Computed values

* Ti6Ni17Si7 [Fm-3m, No. 225]: r2SCAN magnetic moment 0.00 μ_B/atom
* Sr3MgIrO6 [R-3c, No. 167]: r2SCAN (remark: the magnetic order is undecided) magnetic moment 0.09 μ_B/atom